Ru$_2$CuAl$_3$ (P4/mmm) by SevenNet-l3i5 (machine-learned potential) => C$_{44}$ 48.07 GPa, Poisson's ratio from the Hill-averaged bulk and shear moduli 0.343, speed of sound (longitudinal, polycrystalline) 5.546 km s⁻¹, v$_t$ (polycrystal) 2.712 km s⁻¹, Debye temperature (elastic) 380.8 K
LaSi$_2$NbO$_8$ (I$\bar{4}$m2) by PET-OMat-S (machine-learned potential) => C$_{44}$ 51.61 GPa, Poisson's ratio from the Hill-averaged bulk and shear moduli 0.340, speed of sound (longitudinal, polycrystalline) 7.269 km s⁻¹, v$_t$ (polycrystal) 3.580 km s⁻¹, Debye temperature (elastic) 519.9 K
SrCaAlGa (F$\bar{4}$3m) by HSE06 => C$_{44}$ 36.72 GPa, Poisson's ratio from the Hill-averaged bulk and shear moduli 0.216, speed of sound (longitudinal, polycrystalline) 4.401 km s⁻¹, v$_t$ (polycrystal) 2.649 km s⁻¹, Debye temperature (elastic) 288.0 K
KN$_3$ (R$\bar{3}$m) by PET-OMat-S (machine-learned potential) => C$_{44}$ 2.62 GPa, Poisson's ratio from the Hill-averaged bulk and shear moduli 0.369, speed of sound (longitudinal, polycrystalline) 3.800 km s⁻¹, v$_t$ (polycrystal) 1.733 km s⁻¹, Debye temperature (elastic) 209.8 K
Pd$_4$Zn$_2$CdSn (P4/mmm) by PET-OMAD-S (machine-learned potential) (remark: doubtful: it relaxed to a cell whose proportions differ from the given one's by over 8%) => C$_{44}$ 62.68 GPa, Poisson's ratio from the Hill-averaged bulk and shear moduli 0.437, speed of sound (longitudinal, polycrystalline) 3.872 km s⁻¹, v$_t$ (polycrystal) 1.294 km s⁻¹, Debye temperature (elastic) 176.0 K
Mg2CdHg2Te5 (R3m) by PET-MAD-S 1.6 (machine-learned potential) => C$_{44}$ 10.07 GPa, Poisson's ratio from the Hill-averaged bulk and shear moduli 0.357, speed of sound (longitudinal, polycrystalline) 3.044 km s⁻¹, v$_t$ (polycrystal) 1.435 km s⁻¹, Debye temperature (elastic) 147.3 K
Ba$_3$LaC$_4$ (I4/mmm) by PBEsol => C$_{44}$ 27.53 GPa, Poisson's ratio from the Hill-averaged bulk and shear moduli 0.312, speed of sound (longitudinal, polycrystalline) 3.731 km s⁻¹, v$_t$ (polycrystal) 1.951 km s⁻¹, Debye temperature (elastic) 231.2 K
Mg$_2$Zn$_3$S$_2$Te$_3$ (R3m) by PET-MAD-S 1.6 (machine-learned potential) => C$_{44}$ 17.84 GPa, Poisson's ratio from the Hill-averaged bulk and shear moduli 0.308, speed of sound (longitudinal, polycrystalline) 4.215 km s⁻¹, v$_t$ (polycrystal) 2.221 km s⁻¹, Debye temperature (elastic) 248.5 K
Zr4AgAl3 (I4/mmm) by PET-OMat-S (machine-learned potential) => C$_{44}$ 76.36 GPa, Poisson's ratio from the Hill-averaged bulk and shear moduli 0.342, speed of sound (longitudinal, polycrystalline) 4.947 km s⁻¹, v$_t$ (polycrystal) 2.425 km s⁻¹, Debye temperature (elastic) 301.4 K
LiTiPdIn (F$\bar{4}$3m) by PBEsol => C$_{44}$ 89.10 GPa, Poisson's ratio from the Hill-averaged bulk and shear moduli 0.286, speed of sound (longitudinal, polycrystalline) 5.147 km s⁻¹, v$_t$ (polycrystal) 2.816 km s⁻¹, Debye temperature (elastic) 374.7 K
Nb2CoAl8 (P4/mmm) by MACE-MPA-0 (machine-learned potential) => C$_{44}$ 84.60 GPa, Poisson's ratio from the Hill-averaged bulk and shear moduli 0.289, speed of sound (longitudinal, polycrystalline) 7.076 km s⁻¹, v$_t$ (polycrystal) 3.856 km s⁻¹, Debye temperature (elastic) 515.0 K
CaPtFeSi$_2$ (I$\bar{4}$m2) by PET-OMat-S (machine-learned potential) => C$_{44}$ 74.91 GPa, Poisson's ratio from the Hill-averaged bulk and shear moduli 0.253, speed of sound (longitudinal, polycrystalline) 5.617 km s⁻¹, v$_t$ (polycrystal) 3.228 km s⁻¹, Debye temperature (elastic) 420.7 K
RbFeSe$_2$ (I$\bar{4}$m2) by SevenNet-0 (machine-learned potential) (remark: not the ground state) => C$_{44}$ 12.71 GPa, Poisson's ratio from the Hill-averaged bulk and shear moduli 0.288, speed of sound (longitudinal, polycrystalline) 3.071 km s⁻¹, v$_t$ (polycrystal) 1.675 km s⁻¹, Debye temperature (elastic) 181.6 K
Ga2BAs3 (P3m1) by PET-OMAD-S (machine-learned potential) => C$_{44}$ 41.42 GPa, Poisson's ratio from the Hill-averaged bulk and shear moduli 0.259, H$_V$ (empirical estimate) 6.950 GPa, speed of sound (longitudinal, polycrystalline) 5.160 km s⁻¹, v$_t$ (polycrystal) 2.945 km s⁻¹, Debye temperature (elastic) 361.6 K
ZnHgS$_2$ (P3m1) by SevenNet-l3i5+D3(BJ) (machine-learned potential) => C$_{44}$ 14.54 GPa, Poisson's ratio from the Hill-averaged bulk and shear moduli 0.375, speed of sound (longitudinal, polycrystalline) 3.789 km s⁻¹, v$_t$ (polycrystal) 1.696 km s⁻¹, Debye temperature (elastic) 201.3 K
Li$_2$SrSe$_2$ (P$\bar{3}$m1) by PET-OMat-S (machine-learned potential) => C$_{44}$ 27.49 GPa, Poisson's ratio from the Hill-averaged bulk and shear moduli 0.214, speed of sound (longitudinal, polycrystalline) 4.405 km s⁻¹, v$_t$ (polycrystal) 2.656 km s⁻¹, Debye temperature (elastic) 305.6 K
Ta$_2$TiN$_3$ (P6$_3$/mmc) by PET-MAD-S 1.6 (machine-learned potential) => C$_{44}$ 249.6 GPa, Poisson's ratio from the Hill-averaged bulk and shear moduli 0.202, speed of sound (longitudinal, polycrystalline) 6.842 km s⁻¹, v$_t$ (polycrystal) 4.183 km s⁻¹, Debye temperature (elastic) 629.2 K
LiLuAg (P$\bar{6}$2m) by SevenNet-l3i5 (machine-learned potential) (remark: doubtful: it relaxed to a cell whose proportions differ from the given one's by over 8%) => C$_{44}$ 21.72 GPa, highest Γ-point phonon frequency of the simulation cell 407.1 cm-1, Poisson's ratio from the Hill-averaged bulk and shear moduli 0.353, speed of sound (longitudinal, polycrystalline) 3.148 km s⁻¹, v$_t$ (polycrystal) 1.501 km s⁻¹, Debye temperature (elastic) 182.5 K
NbMo$_3$ (P4/mmm) by PET-OMAD-S (machine-learned potential) => C$_{44}$ 63.21 GPa, Poisson's ratio from the Hill-averaged bulk and shear moduli 0.344, speed of sound (longitudinal, polycrystalline) 5.837 km s⁻¹, v$_t$ (polycrystal) 2.847 km s⁻¹, Debye temperature (elastic) 379.5 K
RuCuZn2 (Fm-3m) by PBEsol => C$_{44}$ 103.8 GPa, direction-averaged Drude plasma frequency 5.039 eV, orientation-averaged ρλ product 13.40 10⁻¹⁶ Ω m², Poisson's ratio from the Hill-averaged bulk and shear moduli 0.355
SrCaAuAs (F$\bar{4}$3m) by HSE06 => C$_{44}$ 18.00 GPa, Poisson's ratio from the Hill-averaged bulk and shear moduli 0.266, speed of sound (longitudinal, polycrystalline) 3.617 km s⁻¹, v$_t$ (polycrystal) 2.042 km s⁻¹, Debye temperature (elastic) 228.4 K
SnGe$_4$Si (P3m1) by GFN1-xTB (tight binding) => C$_{44}$ 27.70 GPa, Poisson's ratio from the Hill-averaged bulk and shear moduli 0.306, H$_V$ (empirical estimate) 4.527 GPa, speed of sound (longitudinal, polycrystalline) 4.715 km s⁻¹, v$_t$ (polycrystal) 2.493 km s⁻¹, Debye temperature (elastic) 283.4 K
Sn2Si3Ge5 (R3m) by PET-OMAD-S (machine-learned potential) => C$_{44}$ 26.06 GPa, Poisson's ratio from the Hill-averaged bulk and shear moduli 0.288, H$_V$ (empirical estimate) 4.598 GPa, speed of sound (longitudinal, polycrystalline) 4.646 km s⁻¹, v$_t$ (polycrystal) 2.534 km s⁻¹, Debye temperature (elastic) 291.8 K
LaPtAsO$_6$ (P312) by MACE-MPA-0 (machine-learned potential) => C$_{44}$ 50.56 GPa, Poisson's ratio from the Hill-averaged bulk and shear moduli 0.331, speed of sound (longitudinal, polycrystalline) 5.577 km s⁻¹, v$_t$ (polycrystal) 2.806 km s⁻¹, Debye temperature (elastic) 395.5 K